[PBEsol] monoclinic Rb3NbSeSTe2 (Cm): bulk modulus = 13 GPa
[r2SCAN] hexagonal Ca3Mg4 (P63/m), (0001) slab, 8.2 Å thick film: mean distance to the nearest neighbour = 3.332 Å, distance between the film's outermost nuclei = 5.700 Å, shortest distance between two atoms = 3.193 Å
[HSE06] trigonal CaYNi2As2 (P-3m1): density of states within about 0.4 eV of the Fermi level = 0.274 states/eV per atom
[HSE06] TaMo3ReS10, substitutional W on the Mo site (site 3 of 3) in a sheet, substituted fraction x = 1/6: computed widest gap near the Fermi level = 1.160 eV, computed gap between filled and empty levels = 1.160 eV
[OFR2] CrP2 (C2/m), (100) surface, 14.1 Å film: density of states within about 0.2 eV of the Fermi level = 0.381 states/eV per atom
[PBEsol] triclinic Y2SnTe4 (P-1), substitutional Bi on the Sn site, substituted fraction x = 1/5 (remark: doubtful): substitution energy = 0.5 eV
[HSEsol] rhombohedral PtSe2 (R-3m), 2D form, thickness 1 layer (remark: doubtful: this k-mesh is coarse for a metal): electron affinity = 4.2 eV
[r2SCAN+rVV10] tetragonal NbFeNiGa (I-4m2): density of states within about 0.2 eV of the Fermi level = 0.392 states/eV per atom, mean Fermi velocity = 2.048 10⁵ m/s
[PBEsol] orthorhombic NbWB (Cmcm), (100) slab, 4.9 Å thick film: surface energy = 4.2 J/m²
[LDA] monoclinic Sc4N2Se3 (C2/m), (010) slab, 5.5 Å thick film (remark: doubtful: it includes the strain energy of another functional's geometry): surface energy = 1.4 J/m²
[PBEsol] cubic AuZnGe (F-43m): density of states within about 0.2 eV of the Fermi level = 0.284 states/eV per atom, mean Fermi velocity = 10.64 10⁵ m/s, shear modulus (Hill average) = 14.65 GPa, Young's modulus (Hill average) = 41.89 GPa, elastic constant C11 = 110.1 GPa, elastic constant C12 = 94.23 GPa
[SCAN+rVV10] trigonal MnPdP (P31m), neutral P-site vacancy (3-fold site), 27-atom supercell, referenced to the pure elements (remark: doubtful: it includes the strain energy of another functional's geometry): formation energy = 1.2 eV
[HSE06+D3(BJ)] monoclinic Zr2VS4Te2 (Cm), 2D form, thickness 1 layer: net magnetic moment = 0.2 μB per atom
[HSE06] tetragonal YBiNb2O8 (I-4): formation energy = -2.8 eV per atom
[vdW-DF-cx] V2MoO6 (P42/mnm): density of states within about 0.4 eV of the Fermi level = 0.609 states/eV per atom
[r2SCAN+D4] CsO (Cmce), (110) surface, 10.6 Å film: electron affinity = 0.5 eV
[r2SCAN] MgRuSi4 (Fmmm): density of states within about 0.4 eV of the Fermi level = 0.143 states/eV per atom
[r2SCAN] Lu2ZrTiO7 (Imma): formation energy = -3.7 eV per atom
[MACE-MPA-0 (machine-learned potential)] trigonal YIr2O6 (P-31m) (remark: not the ground state): shear modulus (Hill average) = 44.64 GPa, Young's modulus (Hill average) = 120.3 GPa, elastic constant C11 = 242.4 GPa, elastic constant C12 = 135.8 GPa, elastic constant C13 = 101.5 GPa, elastic constant C33 = 126.1 GPa
[HSE06] trirutile ZnTa2O6, substitutional Ru on the Zn site, substituted fraction x = 1/4: substitution energy = 2.0 eV
[GAM] monoclinic Pb3S2Se (C2/c) (remark: doubtful): mean electron effective mass = 0.18 electron masses
[WC] orthorhombic ordered Na0.8Li0.2I (Immm), (001) slab, 11.2 Å thick film: ionization potential = 5.4 eV
[r2SCAN] monoclinic Sr2TaN3 (C2/c): computed band gap = 2.9 eV
[r2SCAN] orthorhombic Rb2CoNi2S4 (Fmmm), neutral Co-site vacancy, 36-atom supercell, referenced to the pure elements: formation energy = 1.7 eV